DFT results

Calculations on PbS3 [P-421m] with rev-vdW-DF2 yield a mass per unit volume of 5.70 g/cm³ and an energy relative to competing phases of 75 meV atom⁻¹.